scalar-relativistic CCSD(T) gives a pair of neutral Li and Si atoms in vacuum (lowest state identified, atoms colliding head-on, vs. initial relative kinetic energy) (remark: not checked against measurements) a closest-approach distance at 1 eV of 1.626 Å, a closest-approach distance at 3 eV of 1.479 Å, a closest-approach distance at 10 eV of 1.148 Å, a closest-approach distance at 30 eV of 0.836 Å, a closest-approach distance at 100 eV of 0.581 Å and a closest-approach distance at 300 eV of 0.3864 Å.